HSE run on BiSnSbTe₄ (space group No. 160) finished: calculated smallest direct gap = 0.487 eV
PBEsol+D3(BJ) run on tetragonal bismuth(III) oxychloride (space group No. 129), 2D slab, 3 layers finished: calculated smallest direct gap = 2.973 eV; vs experimental value: bulk BiOCl (P4/nmm): smallest direct gap 3.5 eV (298 K, optical absorption)
HSE06@PBE run on TaLaBa₂O₆ (space group No. 12), (010) surface, 6.1 Å film finished: calculated smallest direct gap = 3.708 eV
HSE06@PBE run on Ga3Al2As5 (space group Imm2), (100) surface, 4.1 Å film finished: calculated smallest direct gap = 2.380 eV; vs experimental value: Al0.40Ga0.60As (alloy, F-43m): band gap 1.92 eV (film, 296 K, band-edge photoluminescence peak energy, composition by AES)
HSE06@PBE run on Hf₂S₃O (space group No. 4) finished: calculated smallest direct gap = 2.586 eV
PBE+D3 run on 1T-stannic selenide (space group No. 164) finished: calculated smallest direct gap = 0.801 eV; vs experimental value: smallest direct gap 1.62 eV (CdI2 type, single crystal, 300 K, forbidden direct transitions, optical absorption edge)
GGA-PBE run on PbSbS2Br (space group C2/m), (100) surface, 6.8 Å film finished: calculated smallest direct gap = 0.617 eV
MS2 run on RbCsSiBrI₅ (space group No. 44) finished: calculated smallest direct gap = 0.584 eV